Crystal, Symmetry, Case, Functional, Maximum PM-phase persistent d-shell moment [μ_B], Largest instantaneous d-shell magnetic moment [μ_B]
orthorhombic CoAu4Cu3, Pmmm, -, PBEsol+DMFT, 1.821, 1.942
CrFe5Si2, I4/mmm, on the lattice of CrFe5Al2, PBEsol+DMFT, 2.047, 2.480